Relaxed structures from a DFT study of interstitial H near the interface of Al2O3 on In-terminated InAs(001)

They can include metastable forms and reference structures, such as a clean host or a free molecule. Learned potentials proposed many of the starting structures, and made any amorphous part.

A periodic cell (Al124As80H5In96O208, charge +1), relaxed in HSE06:
513
Lattice="12.2171 12.2171 0 -12.2171 12.2171 0 -0.1269 -0.2775 28.9809" pbc="T T T"
In 3.303 5.461 0.013
In 3.294 17.678 0.015
In -9.525 12.381 0.312
In 2.692 12.392 0.309
In -5.897 8.75 0.48
In 6.329 8.757 0.478
In -0.266 9.016 0.499
In -0.267 21.227 0.512
In -3.271 6.135 0.558
In -2.946 11.804 0.634
In 9.276 11.79 0.63
In -6.065 15.223 0.614
In 6.147 15.229 0.61
In -3.266 18.355 0.563
As 1.422 4.184 1.445
As 1.41 16.412 1.453
As 4.485 7.32 1.633
As 4.465 19.542 1.643
As 1.468 10.575 1.774
As 1.468 22.787 1.782
As -1.469 13.548 1.892
As 10.758 13.528 1.884
As -7.81 13.693 1.857
As 4.403 13.7 1.855
As -4.792 10.589 1.985
As 7.427 10.592 1.988
As -1.577 7.403 2.079
As -4.666 16.793 2.126
As 7.548 16.796 2.127
As -1.583 19.624 2.09
In 0.094 5.786 3.211
In 3.047 8.97 3.167
In 0.085 18.012 3.235
In 3.016 21.176 3.202
In 2.878 2.999 3.333
In 9.157 15.108 3.32
In 2.872 15.223 3.331
In -3.154 9.031 3.397
In -6.302 12.144 3.42
In 0.038 12.065 3.432
In 5.912 12.15 3.416
In -3.053 15.139 3.353
In -3.159 21.251 3.416
In 0.034 24.265 3.444
In 5.922 6.046 3.487
In 5.906 18.259 3.482
As 1.565 7.416 4.74
As -1.485 4.364 4.831
As 1.508 19.656 4.789
As 4.424 4.444 4.93
As -4.699 7.546 4.937
As 7.522 7.541 4.95
As -7.754 10.489 4.86
As 4.46 10.493 4.854
As -1.584 10.554 4.896
As -10.722 13.628 4.934
As -4.646 13.617 4.865
As 1.49 13.638 4.937
As 7.567 13.622 4.861
As -1.502 16.628 4.873
As 4.413 16.667 4.937
As -1.585 22.768 4.91
In -3.152 5.863 6.237
In 0.052 8.989 6.237
In -3.104 18.172 6.34
In -0.055 21.165 6.348
In -9.227 12.046 6.407
In -3.11 12.103 6.408
In 3.002 12.062 6.4
In 9.073 12.076 6.407
In -6.181 15.143 6.391
In 6.02 15.133 6.387
In -0.073 2.87 6.457
In 2.978 5.999 6.469
In -6.215 9.038 6.457
In 6.028 9.069 6.452
In -0.067 15.118 6.453
In 2.944 18.213 6.466
As -1.367 7.226 7.673
As 1.447 10.526 7.887
As -7.707 13.6 7.918
As 4.528 13.583 7.933
As -4.646 16.676 7.9
As 7.571 16.663 7.899
As -1.602 19.676 7.911
As 1.435 22.742 7.892
As 1.449 4.42 7.96
As 4.542 7.505 7.971
As -4.717 10.638 7.953
As 7.554 10.583 7.979
As -1.635 13.629 7.962
As 10.583 13.599 7.958
As 1.433 16.654 7.98
As 4.511 19.723 7.977
H -2.266 8.21 8.428
In -9.212 9.09 9.444
In 3.034 9.083 9.427
In -0.085 12.07 9.394
In 2.983 15.107 9.449
In -3.13 21.211 9.44
In -0.095 24.259 9.428
In 6.043 12.111 9.524
In -6.222 12.164 9.54
In -9.234 15.107 9.458
In 9.057 15.138 9.464
In -3.166 15.17 9.476
In -0.142 18.134 9.489
In -6.156 18.164 9.488
In 6.03 18.151 9.454
In -0.072 5.839 9.561
In -3.474 9.329 9.821
As 1.504 7.484 10.85
As 1.489 19.691 10.846
As 1.411 1.376 10.968
As -7.745 10.617 11.04
As -1.561 10.598 11.02
As 4.483 10.609 11.031
As 1.416 13.588 10.967
As 7.554 13.669 11.046
As -7.688 16.593 10.987
As 4.533 16.586 10.988
As -4.631 19.69 11.01
As -1.603 22.749 10.954
As -1.665 4.375 11.093
As -4.696 7.424 11.079
As -4.668 13.687 11.052
As -1.651 16.612 11.081
In 2.966 5.949 12.403
In 0.037 8.975 12.387
In 2.952 18.161 12.387
In 0.023 21.216 12.357
In -6.248 9.024 12.547
In 6.028 9.015 12.492
In 9.109 12.087 12.476
In -3.111 12.156 12.53
In -0.115 2.799 12.588
In -9.267 12.188 12.573
In 2.965 12.18 12.56
In -0.114 15.034 12.569
In 6.013 15.129 12.648
In -3.119 18.209 12.62
In -3.097 5.975 12.664
In -6.212 15.146 12.658
As -1.388 7.507 13.931
As 4.38 7.521 13.907
As -4.732 10.671 13.938
As 7.49 10.659 13.938
As -1.387 19.719 13.902
As 4.351 19.716 13.93
As 1.44 4.433 13.97
As 1.419 10.568 13.973
As 1.44 16.651 13.97
As 1.414 22.779 13.972
As 10.653 13.431 14.192
As -1.549 13.471 14.222
As -7.766 13.622 14.222
As 4.453 13.618 14.218
As 7.455 16.746 14.208
As -4.762 16.763 14.203
In -3.024 9.165 15.174
In 9.207 9.151 15.162
In -3.459 14.822 15.391
In 8.767 14.794 15.382
In 3.172 3.298 15.549
In 0.014 5.938 15.543
In 2.939 9.146 15.539
In -9.287 9.152 15.549
In 3.171 15.512 15.545
In 0.004 18.167 15.532
In 5.709 6.021 15.629
H -3.977 7.708 15.623
In 5.716 18.229 15.64
H -3.971 19.921 15.636
In -0.203 11.658 15.726
In -6.341 11.895 15.722
In 5.883 11.886 15.715
In -0.204 23.872 15.723
O -5.02 13.55 16.011
O 7.194 13.545 16.01
O -7.474 10.086 16.115
O 4.742 10.088 16.118
O -1.232 9.909 16.267
O -1.227 22.121 16.266
O 3.999 5.027 16.507
O 4 17.24 16.508
O -1.323 5.131 16.76
O -1.324 17.346 16.753
O -5.822 7.549 16.909
O 6.392 7.548 16.909
O 1.389 6.719 16.988
O 1.388 18.937 16.984
O 3.776 7.711 17.127
O 3.779 19.925 17.135
Al -7.045 8.764 17.212
Al 5.173 8.765 17.211
O -11.05 12.285 17.227
O 1.169 12.286 17.225
O -3.9 9.799 17.274
O 8.326 9.796 17.275
O 2.38 14.827 17.35
O 2.379 2.61 17.351
O -3.295 14.874 17.431
O 8.923 14.873 17.422
O 1.735 9.626 17.477
O 1.738 21.841 17.48
Al 3.03 6.115 17.594
O -2.481 7.718 17.598
Al -4.267 8.064 17.601
Al 7.954 8.06 17.593
Al 3.027 18.33 17.591
O -2.478 19.93 17.6
O -0.765 1.786 17.795
O -4.059 5.324 17.823
Al -2.421 5.944 17.758
Al -4.958 13.571 17.78
Al 7.255 13.569 17.778
O -0.764 14.001 17.798
O -4.06 17.539 17.824
Al -2.42 18.157 17.755
Al 0.917 1.678 17.941
Al -1.495 9.192 17.853
O -6.214 12.289 17.93
O 6.002 12.288 17.928
Al 0.918 13.896 17.94
Al -1.501 21.409 17.853
Al 1.324 8.074 18.135
Al 1.319 20.289 18.135
Al -10.371 11.143 18.387
Al 1.847 11.143 18.386
O -3.562 12.67 18.447
O 8.654 12.671 18.445
Al -3.55 10.949 18.538
Al 8.667 10.95 18.537
Al -4.01 3.77 18.575
O -6.506 9.625 18.602
O 5.709 9.625 18.603
Al -4.011 15.988 18.583
Al -2.239 13.966 18.718
Al 9.977 13.966 18.714
O -5.5 14.998 18.744
O 6.717 14.998 18.741
O -1.791 10.66 18.808
O 10.426 10.662 18.807
O -0.229 8.454 18.911
O -8.797 11.468 18.905
O 3.419 11.467 18.908
O -0.231 20.674 18.912
Al 2.924 3.136 18.974
O 2.608 4.875 18.955
Al -7.122 11.233 18.989
Al 5.095 11.233 18.988
Al 2.926 15.354 18.972
O 2.607 17.092 18.953
O 2.434 7.354 19.3
O -4.663 7.705 19.319
O 7.555 7.705 19.314
O 2.427 19.57 19.302
O -6.688 17.342 19.441
O 5.532 17.342 19.441
O -2.195 5.891 19.5
O -2.196 18.102 19.498
O 1.583 2.131 19.601
O 1.585 14.347 19.6
O -3.017 3.035 19.859
Al -5.841 6.507 19.916
Al 6.377 6.507 19.911
O -11.44 11.534 19.876
O 0.776 11.534 19.875
O -3.018 15.25 19.865
O -4.189 10.22 19.959
O 8.028 10.222 19.958
O -7.995 14.861 20.091
O 4.224 14.862 20.09
Al -6.426 15.756 20.058
Al 5.794 15.756 20.058
Al -5.656 9.162 20.199
Al 6.563 9.161 20.196
Al -1.033 11.513 20.158
Al 11.184 11.514 20.157
O 0.232 6.186 20.339
O -6.955 7.826 20.348
O 5.263 7.825 20.348
O -1.608 13.154 20.309
O 10.609 13.155 20.306
O 0.23 18.403 20.338
Al 1.939 5.696 20.424
Al 1.938 17.914 20.423
O -0.679 3.399 20.478
Al -1.082 5.045 20.549
Al 3.558 7.914 20.549
O -0.68 15.614 20.477
Al -1.083 17.261 20.549
Al 3.555 20.131 20.547
Al -0.587 7.825 20.568
Al -0.587 20.043 20.567
O -6.682 10.79 20.758
O 5.535 10.792 20.758
Al -3.147 6.616 20.856
Al -3.146 18.832 20.852
Al 0.818 2.8 21.045
O -2.328 8.165 20.964
Al 0.819 15.015 21.042
O -2.328 20.381 20.962
O -9.246 9.422 21.232
O 2.972 9.422 21.232
O -4.75 6.081 21.261
O -4.75 18.296 21.255
Al -2.128 2.395 21.364
Al -3.299 9.738 21.433
Al 8.918 9.738 21.431
Al -10.685 12.163 21.409
Al 1.531 12.163 21.408
Al -2.129 14.611 21.367
O 3.093 6.51 21.498
O -1.621 10.54 21.526
O 10.597 10.54 21.525
O 3.094 18.726 21.497
O 1.706 4.232 21.574
O -8.93 12.31 21.612
O 3.286 12.312 21.613
Al -7.994 13.867 21.645
Al 4.223 13.869 21.645
O -5.526 15.803 21.584
O 6.693 15.804 21.584
O 1.705 16.448 21.571
O -6.297 13.308 21.66
O 5.92 13.31 21.659
O -2.096 5.532 21.886
O -4.869 8.812 21.935
O 7.349 8.812 21.933
Al -8.14 10.66 21.919
Al 4.077 10.663 21.918
O -2.097 17.748 21.885
O 0.296 8.285 21.962
O 0.297 20.501 21.962
O 0.825 1.401 22.104
O 0.824 13.618 22.103
Al -5.626 11.745 22.243
Al 6.591 11.746 22.24
O -3.951 11.171 22.348
O 8.266 11.172 22.346
O 8.765 13.896 22.348
O -3.453 13.895 22.351
Al 1.655 9.343 22.505
O 0.84 10.939 22.452
Al 1.655 21.559 22.506
O 0.841 23.155 22.453
Al -5.147 14.396 22.611
Al 7.071 14.397 22.611
Al -5.132 5.15 22.727
Al -5.132 17.367 22.723
O -1.232 2.973 22.922
O -8.385 14.924 22.936
O 3.832 14.926 22.936
O -1.233 15.19 22.922
O 5.28 5.171 22.999
Al 4.033 6.41 22.962
O 5.28 17.39 22.999
Al 4.032 18.627 22.962
Al -0.798 10.77 23.093
Al -0.798 22.987 23.092
O -7.39 7.918 23.153
O 4.826 7.918 23.152
O -6.863 10.937 23.162
O 5.354 10.939 23.161
Al 1.502 4.583 23.357
O 0.134 5.62 23.419
Al -5.683 8.158 23.383
Al 6.534 8.159 23.381
Al -3.242 12.419 23.444
Al 8.975 12.42 23.443
Al 1.5 16.798 23.353
O 0.132 17.835 23.417
O -3.752 4.349 23.526
O -1.37 12.435 23.502
O 10.848 12.434 23.502
O -3.755 16.564 23.523
Al -0.151 1.699 23.644
Al -1.771 4.975 23.596
O -9.206 10.402 23.594
O 3.011 10.405 23.593
Al -0.152 13.916 23.644
Al -1.771 17.191 23.594
Al 0.022 7.441 23.799
O 1.786 8.238 23.835
O -5.065 12.801 23.789
O 7.153 12.805 23.788
Al 0.023 19.657 23.797
O 1.792 20.45 23.832
Al -7.424 15.953 23.916
Al 4.792 15.956 23.916
O 2.847 5.576 24.042
O -4.987 6.628 23.976
O 2.845 17.789 24.039
O -4.987 18.844 23.971
O -0.719 9.383 24.172
O -5.873 15.074 24.185
O 6.344 15.077 24.184
O -0.716 21.598 24.169
O 1.073 3.139 24.267
O -1.736 6.744 24.295
O 1.072 15.356 24.267
O -1.736 18.96 24.291
Al -7.953 11.309 24.443
Al 4.264 11.313 24.441
O 8.933 11.346 24.948
O -5.644 9.089 24.963
O 6.573 9.09 24.96
O -3.284 11.346 24.95
Al -3.877 3.636 25.127
Al 2.666 9.184 25.06
O -7.726 12.896 25.056
O 4.492 12.901 25.054
Al -3.879 15.851 25.125
Al 2.667 21.395 25.06
O 0.62 0.905 25.236
O 0.618 13.124 25.237
O -2.14 4.153 25.336
Al -5.724 13.505 25.332
Al 6.493 13.508 25.331
O -2.143 16.37 25.334
O 4.503 4.518 25.548
Al -4.723 10.471 25.535
Al 7.493 10.472 25.534
O 4.503 16.742 25.548
Al 3.426 5.963 25.722
O 0.388 7.536 25.688
Al 3.412 18.175 25.719
O 0.395 19.753 25.685
Al -4.892 6.408 25.766
O 3.569 7.764 25.763
O -8.004 10.154 25.777
O 4.213 10.16 25.776
Al -4.9 18.621 25.76
O 3.574 19.973 25.762
Al 1.315 2.459 25.867
Al -0.227 9.28 25.892
O -4.039 14.234 25.9
O 8.179 14.235 25.899
Al 1.312 14.678 25.868
Al -0.227 21.494 25.89
Al -1.755 6.9 26.023
O 1.436 10.163 26.002
Al -1.766 19.113 26.018
O 1.438 22.376 26
O -4.958 4.632 26.164
Al -7.009 8.442 26.161
Al 5.205 8.446 26.155
O -5.762 11.736 26.221
O 6.455 11.738 26.22
O -4.96 16.846 26.162
O -0.83 10.926 26.424
Al -11.535 11.784 26.409
Al 0.68 11.788 26.411
O -0.829 23.141 26.422
O -6.37 6.875 26.539
O 5.829 6.868 26.52
O -3.458 7.1 26.494
Al -2.512 11.182 26.545
Al 9.705 11.181 26.543
O -3.468 19.316 26.487
Al -8.113 13.599 26.625
Al 4.105 13.603 26.624
O -6.576 14.458 26.704
O 5.641 14.464 26.702
O -9.454 14.58 26.73
O 2.762 14.582 26.729
Al -6.549 16.252 26.765
Al 5.668 16.259 26.766
Al -1.3 4.037 26.859
O -1.475 8.438 26.928
O -3.776 9.96 26.923
O 8.44 9.96 26.922
Al -1.303 16.254 26.858
O -1.481 20.651 26.914
O 0.2 3.139 27.021
O 0.198 15.358 27.021
O -0.803 17.936 27.049
O -0.796 5.718 27.054
O 2.32 5.673 27.07
Al -7.101 10.979 27.104
Al 5.116 10.981 27.103
O 2.31 17.888 27.07
Al 0.772 6.611 27.162
Al 0.764 18.829 27.161
Al -3.491 14.014 27.608
Al 8.726 14.014 27.608
O -6.706 9.4 27.717
O 5.515 9.4 27.712
O -8.166 12.183 27.748
O 4.052 12.186 27.746
O -2.736 12.424 27.715
O 9.478 12.422 27.713
Al -3.102 20.779 27.745
Al -3.102 8.564 27.751
O -2.13 2.884 27.92
O -2.134 15.104 27.921
O -11.252 12.571 27.996
O 0.961 12.578 27.997
H -3.059 5.024 28.098
H -3.057 17.247 28.099
O -7.196 16.473 28.397
O 5.016 16.479 28.396
O 0.962 7.576 28.551
O 0.956 19.793 28.55
In -0.257 2.05 28.797
O -4.669 13.872 28.845
O 7.546 13.882 28.843
In -0.26 14.275 28.801
O -4.186 7.734 28.932
O -4.184 19.95 28.926
O -2.186 9.723 28.977
O -2.18 21.934 28.967

A periodic cell (Al124As80H5In96O208, net moment 1 μB), relaxed in HSE06:
513
Lattice="12.2171 12.2171 0 -12.2171 12.2171 0 -0.1269 -0.2775 28.9809" pbc="T T T"
In 3.303 5.468 0.02
In 3.294 17.689 0.017
In -9.528 12.386 0.314
In 2.691 12.396 0.314
In -5.9 8.756 0.484
In 6.326 8.767 0.491
In -0.269 9.015 0.515
In -0.267 21.229 0.523
In -3.271 6.141 0.568
In -2.94 11.8 0.641
In 9.289 11.792 0.641
In -6.069 15.234 0.623
In 6.149 15.243 0.624
In -3.271 18.36 0.571
As 1.421 4.189 1.444
As 1.413 16.417 1.454
As 4.477 7.33 1.645
As 4.462 19.546 1.643
As 1.466 10.58 1.779
As 1.465 22.792 1.784
As 10.757 13.545 1.891
As -1.47 13.555 1.891
As -7.816 13.7 1.857
As 4.404 13.707 1.858
As -4.799 10.599 1.981
As 7.432 10.6 1.994
As -1.582 7.409 2.091
As -4.671 16.802 2.136
As 7.547 16.808 2.14
As -1.585 19.626 2.097
In 0.087 5.779 3.217
In 3.031 8.975 3.192
In 0.083 18.011 3.245
In 3.014 21.179 3.205
In 2.871 3.004 3.338
In 2.874 15.23 3.339
In -3.178 9.031 3.406
In 9.056 9.037 3.427
In -6.309 12.149 3.423
In 0.037 12.074 3.435
In 5.916 12.159 3.423
In -3.059 15.139 3.359
In 9.166 15.141 3.352
In 0.03 24.273 3.446
In 5.912 6.05 3.499
In 5.91 18.276 3.498
As 1.533 7.42 4.757
As 1.51 19.653 4.794
As -1.483 4.406 4.866
As 4.41 4.451 4.94
As -7.766 10.497 4.858
As 4.463 10.502 4.858
As -1.603 10.572 4.878
As -10.724 13.63 4.938
As -4.654 13.622 4.867
As 1.495 13.642 4.94
As 7.57 13.633 4.868
As -1.504 16.623 4.88
As 4.419 16.672 4.942
As -1.585 22.771 4.915
As -4.697 7.548 4.96
As 7.519 7.542 4.957
In 0.013 9.012 6.239
In -3.106 18.168 6.347
In -3.061 5.982 6.359
In -9.225 12.054 6.414
In -3.14 12.086 6.418
In 3.018 12.081 6.413
In 9.072 12.081 6.413
In -6.192 15.142 6.395
In 6.039 15.156 6.403
In -0.052 21.166 6.35
In -0.079 2.873 6.452
In 2.958 6.007 6.48
In -6.21 9.063 6.45
In 6.022 9.07 6.459
In -0.074 15.105 6.464
In 2.953 18.217 6.477
As 1.463 10.545 7.869
As -7.692 13.586 7.933
As 4.54 13.598 7.94
As -4.646 16.667 7.903
As 7.586 16.685 7.909
As -1.6 19.673 7.913
As 1.439 22.739 7.895
As 1.441 4.412 7.963
As 4.537 7.503 7.976
As -4.695 10.6 7.968
As 7.551 10.583 7.982
As -1.632 13.603 7.964
As 10.581 13.6 7.962
As 1.433 16.649 7.979
As 4.53 19.718 7.977
As -1.316 7.744 8.199
H -0.407 8.651 9.086
In -9.2 9.078 9.438
In 3.006 9.07 9.429
In -0.099 12.026 9.419
In -3.13 21.209 9.439
In -0.094 24.258 9.426
In -3.231 9.059 9.518
In -6.186 12.125 9.536
In 6.035 12.107 9.53
In -9.23 15.101 9.458
In -3.161 15.149 9.471
In 2.976 15.1 9.456
In 9.041 15.135 9.466
In -0.139 18.128 9.49
In 6.042 18.144 9.483
In -6.158 18.157 9.487
In -0.079 5.815 9.573
As 1.491 19.687 10.845
As 1.525 7.447 10.878
As 1.415 1.369 10.971
As -4.666 7.451 11.033
As -7.739 10.608 11.035
As -1.622 10.558 10.988
As 4.473 10.597 11.029
As 1.409 13.576 10.965
As -7.682 16.584 10.993
As 4.521 16.58 10.995
As -4.631 19.685 11.008
As -1.605 22.748 10.954
As -1.671 4.35 11.104
As -4.661 13.672 11.054
As 7.548 13.661 11.053
As -1.65 16.602 11.078
In 0.017 8.984 12.342
In 2.99 5.942 12.425
In 2.953 18.162 12.395
In 0.022 21.211 12.352
In -6.207 9.019 12.506
In 6.027 9.012 12.486
In -3.102 12.12 12.508
In 9.109 12.086 12.479
In -0.112 2.79 12.591
In -3.12 5.983 12.627
In -9.256 12.179 12.564
In 2.959 12.172 12.559
In -0.115 15.021 12.57
In -3.119 18.198 12.613
In -6.203 15.131 12.651
In 6.008 15.127 12.65
As -1.389 7.496 13.904
As 4.406 7.511 13.924
As -4.726 10.659 13.94
As 7.491 10.652 13.938
As -1.39 19.713 13.899
As 4.372 19.726 13.911
As 1.443 4.426 13.976
As 1.417 10.546 13.961
As 1.436 16.646 13.97
As 1.417 22.773 13.966
As 10.654 13.426 14.198
As -1.55 13.452 14.212
As -7.76 13.612 14.22
As 4.45 13.608 14.218
As -4.754 16.749 14.203
As 7.456 16.746 14.204
In 9.207 9.145 15.159
In -3.01 9.15 15.16
In -3.449 14.804 15.386
In 8.764 14.794 15.378
In 3.175 3.287 15.545
In 0.006 5.942 15.533
In -9.277 9.144 15.532
In 2.945 9.14 15.528
In 3.169 15.505 15.539
In 0.002 18.162 15.53
In 5.728 6.006 15.638
H -3.968 7.703 15.645
In 5.712 18.229 15.625
In -0.194 11.646 15.71
In -6.33 11.882 15.715
In 5.884 11.881 15.713
H -3.97 19.918 15.65
In -0.199 23.864 15.715
O -5.018 13.544 16.012
O 7.196 13.54 16.011
O -7.478 10.084 16.122
O 4.741 10.084 16.125
O -1.227 9.902 16.265
O -1.227 22.116 16.265
O 4.005 5.018 16.506
O 3.999 17.235 16.501
O -1.317 5.132 16.765
O -1.323 17.348 16.758
O -5.828 7.542 16.91
O 6.39 7.54 16.924
O 1.39 6.714 16.986
O 1.387 18.932 16.985
O 3.772 7.706 17.139
O 3.773 19.921 17.137
Al -7.049 8.757 17.212
Al 5.168 8.758 17.216
O -11.053 12.284 17.225
O 1.165 12.285 17.224
O -3.899 9.797 17.273
O 8.32 9.797 17.275
O 2.382 14.825 17.35
O 2.383 2.606 17.353
O -3.293 14.872 17.429
O 8.924 14.87 17.422
O 1.739 9.625 17.476
O 1.74 21.841 17.477
Al 3.029 6.105 17.581
O -2.477 7.716 17.604
Al -4.264 8.06 17.588
Al 7.954 8.062 17.594
Al 3.026 18.322 17.58
O -2.478 19.932 17.606
O -0.761 1.793 17.803
O -4.056 5.322 17.828
Al -2.417 5.944 17.759
Al -4.957 13.567 17.779
Al 7.258 13.565 17.778
O -0.761 14.011 17.807
O -4.06 17.538 17.827
Al -2.421 18.158 17.756
Al 0.92 1.677 17.941
Al -1.494 9.19 17.851
O -6.209 12.283 17.93
O 6.006 12.284 17.931
Al 0.92 13.894 17.939
Al -1.496 21.407 17.852
Al 1.328 8.072 18.131
Al 1.325 20.288 18.131
Al -10.369 11.142 18.383
Al 1.847 11.142 18.382
O -3.56 12.669 18.448
O 8.656 12.669 18.448
Al -3.55 10.947 18.535
Al 8.667 10.948 18.537
Al -4.008 3.767 18.573
O -6.513 9.62 18.604
O 5.706 9.621 18.607
Al -4.009 15.985 18.579
Al -2.238 13.966 18.717
Al 9.979 13.966 18.714
O -5.499 14.995 18.743
O 6.72 14.995 18.741
O -1.791 10.658 18.807
O 10.426 10.659 18.806
O -0.225 8.454 18.909
O -8.798 11.471 18.908
O 3.419 11.469 18.91
O -0.227 20.672 18.91
Al 2.926 3.137 18.973
O 2.61 4.876 18.953
Al -7.123 11.23 18.986
Al 5.094 11.23 18.987
Al 2.927 15.354 18.97
O 2.609 17.093 18.951
O 2.424 7.356 19.311
O -4.662 7.705 19.312
O 7.559 7.705 19.319
O 2.422 19.572 19.309
O -6.686 17.339 19.44
O 5.533 17.339 19.438
O -2.192 5.89 19.502
O -2.196 18.102 19.499
O 1.586 2.132 19.603
O 1.588 14.347 19.601
O -3.014 3.034 19.86
Al -5.838 6.505 19.908
Al 6.378 6.505 19.908
O -11.44 11.535 19.873
O 0.777 11.535 19.873
O -3.017 15.251 19.865
O -4.189 10.222 19.958
O 8.028 10.222 19.96
O -7.993 14.861 20.09
O 4.225 14.861 20.088
Al -6.423 15.754 20.057
Al 5.796 15.754 20.055
Al -5.654 9.159 20.194
Al 6.563 9.16 20.197
Al -1.033 11.513 20.155
Al 11.185 11.513 20.154
O 0.231 6.185 20.343
O -6.953 7.821 20.349
O 5.264 7.822 20.35
O -1.608 13.153 20.31
O 10.61 13.154 20.308
O 0.229 18.401 20.34
Al 1.941 5.702 20.421
Al 1.939 17.919 20.419
O -0.678 3.398 20.485
Al 3.558 7.914 20.549
O -0.679 15.614 20.485
Al 3.558 20.129 20.547
Al -1.082 5.045 20.553
Al -0.585 7.825 20.563
Al -1.085 17.26 20.551
Al -0.585 20.041 20.564
O -6.682 10.791 20.757
O 5.535 10.792 20.759
Al -3.146 6.616 20.855
Al -3.149 18.834 20.85
Al 0.823 2.802 21.046
O -2.327 8.165 20.963
Al 0.822 15.017 21.042
O -2.327 20.381 20.962
O -9.243 9.422 21.23
O 2.974 9.423 21.234
O -4.75 6.079 21.255
O -4.751 18.295 21.255
Al -2.127 2.393 21.366
Al -3.299 9.738 21.43
Al 8.919 9.738 21.431
Al -10.686 12.165 21.405
Al 1.531 12.166 21.405
Al -2.128 14.61 21.368
O 3.097 6.509 21.499
O -1.621 10.541 21.524
O 10.596 10.541 21.524
O 3.097 18.724 21.497
O 1.708 4.236 21.574
O -8.931 12.311 21.612
O 3.286 12.313 21.612
Al -7.993 13.867 21.644
Al 4.224 13.869 21.643
O -5.526 15.801 21.583
O 6.693 15.803 21.582
O 1.707 16.451 21.57
O -6.296 13.307 21.659
O 5.921 13.309 21.66
O -2.098 5.532 21.888
O -4.868 8.81 21.932
O 7.349 8.811 21.934
Al -8.139 10.662 21.916
Al 4.077 10.664 21.919
O -2.101 17.748 21.885
O 0.295 8.288 21.96
O 0.296 20.503 21.959
O 0.825 1.402 22.104
O 0.824 13.62 22.103
Al -5.626 11.742 22.239
Al 6.591 11.745 22.24
O -3.951 11.168 22.349
O 8.266 11.17 22.349
O -3.453 13.893 22.35
O 8.764 13.894 22.347
O 0.841 23.157 22.449
Al 1.653 9.344 22.502
O 0.84 10.941 22.45
Al 1.655 21.56 22.501
Al -5.147 14.394 22.611
Al 7.072 14.396 22.61
Al -5.131 5.149 22.723
Al -5.133 17.364 22.721
O -1.235 2.972 22.927
O -8.385 14.924 22.934
O 3.831 14.927 22.933
O -1.237 15.191 22.928
O 5.28 5.169 23
Al 4.035 6.409 22.963
O 5.281 17.388 22.999
Al 4.034 18.626 22.961
Al -0.798 10.772 23.091
Al -0.797 22.988 23.09
O -7.389 7.917 23.154
O 4.827 7.917 23.156
O -6.864 10.937 23.16
O 5.354 10.939 23.162
Al 1.505 4.587 23.358
O 0.135 5.622 23.421
Al -5.682 8.157 23.38
Al 6.535 8.158 23.382
Al -3.243 12.418 23.445
Al 8.975 12.419 23.445
Al 1.501 16.801 23.352
O 0.132 17.837 23.417
O -3.755 4.346 23.525
O -1.37 12.435 23.501
O 10.847 12.434 23.501
O -3.757 16.561 23.523
Al -0.151 1.7 23.645
Al -1.77 4.976 23.598
O -9.207 10.403 23.591
O 3.01 10.408 23.594
Al -0.153 13.918 23.645
Al -1.772 17.19 23.593
Al 0.022 7.444 23.799
O 1.786 8.241 23.831
O -5.065 12.8 23.788
O 7.153 12.803 23.788
Al 0.022 19.659 23.797
O 1.79 20.452 23.828
Al -7.425 15.951 23.917
Al 4.791 15.954 23.916
O 2.85 5.579 24.045
O -4.984 6.627 23.971
O 2.846 17.791 24.039
O -4.986 18.843 23.969
O -0.719 9.386 24.17
O -5.874 15.072 24.183
O 6.342 15.074 24.182
O -0.718 21.6 24.166
O 1.075 3.142 24.266
O -1.735 6.746 24.294
O 1.073 15.358 24.265
O -1.738 18.96 24.289
Al -7.954 11.309 24.44
Al 4.264 11.313 24.442
O -5.644 9.089 24.959
O 6.572 9.089 24.961
O -3.285 11.347 24.952
O 8.932 11.346 24.951
Al -3.876 3.636 25.128
Al 2.66 9.187 25.06
O -7.729 12.896 25.052
O 4.49 12.902 25.052
Al -3.88 15.851 25.125
Al 2.663 21.397 25.058
O 0.617 0.908 25.235
O 0.613 13.128 25.237
O -2.142 4.157 25.336
Al -5.725 13.504 25.331
Al 6.492 13.509 25.331
O -2.146 16.373 25.334
O 4.5 4.513 25.548
Al -4.725 10.471 25.534
Al 7.491 10.472 25.534
O 4.501 16.738 25.547
Al 3.434 5.967 25.726
O 0.39 7.543 25.686
Al 3.417 18.177 25.72
O 0.395 19.759 25.682
Al -4.897 6.405 25.761
O 3.562 7.77 25.764
O -8.006 10.155 25.774
O 4.212 10.161 25.777
Al -4.907 18.618 25.757
O 3.568 19.977 25.761
Al 1.314 2.462 25.867
Al -0.231 9.284 25.892
O -4.039 14.234 25.898
O 8.179 14.235 25.898
Al 1.312 14.681 25.868
Al -0.232 21.496 25.888
Al -1.762 6.9 26.021
O 1.433 10.168 25.999
Al -1.776 19.114 26.015
O 1.434 22.38 25.995
O -4.961 4.63 26.162
Al -7.013 8.443 26.155
Al 5.199 8.448 26.154
O -5.766 11.735 26.218
O 6.452 11.738 26.219
O -4.964 16.845 26.161
O -0.834 10.93 26.425
Al -11.538 11.787 26.408
Al 0.676 11.792 26.414
O -0.833 23.144 26.421
O -6.383 6.869 26.52
O 5.813 6.861 26.504
O -3.465 7.097 26.491
Al 9.701 11.181 26.549
O -3.477 19.313 26.487
Al -2.517 11.181 26.551
Al -8.115 13.596 26.624
Al 4.104 13.602 26.624
O -6.578 14.455 26.7
O 5.639 14.463 26.698
O -9.454 14.578 26.727
O 2.762 14.581 26.726
Al -6.552 16.247 26.766
Al 5.666 16.256 26.767
Al -1.3 4.04 26.86
O -1.484 8.44 26.916
O -3.781 9.959 26.923
O 8.435 9.96 26.924
Al -1.304 16.257 26.857
O -1.491 20.653 26.903
O 0.201 3.143 27.02
O -0.795 5.722 27.049
O 0.199 15.365 27.02
O -0.805 17.94 27.045
O 2.322 5.68 27.071
Al -7.103 10.976 27.103
Al 5.116 10.98 27.106
O 2.309 17.891 27.066
Al 0.772 6.616 27.16
Al 0.763 18.832 27.157
Al -3.493 14.018 27.61
Al 8.724 14.018 27.61
O -6.706 9.397 27.711
O 5.513 9.397 27.712
O -8.167 12.18 27.746
O 4.051 12.185 27.746
O -2.747 12.424 27.718
O 9.47 12.422 27.718
Al -3.106 20.78 27.746
Al -3.106 8.564 27.75
O -2.13 2.884 27.917
O -2.132 15.104 27.916
O -11.252 12.574 27.992
O 0.962 12.582 27.997
H -3.05 5.033 28.106
H -3.052 17.254 28.108
O -7.197 16.477 28.395
O 5.015 16.481 28.395
O 0.956 7.587 28.546
O 0.949 19.801 28.543
In -0.254 2.055 28.801
O -4.675 13.893 28.842
O 7.54 13.899 28.84
In -0.254 14.286 28.807
O -4.193 7.735 28.927
O -4.192 19.952 28.924
O -2.184 9.723 28.97
O -2.178 21.933 28.963
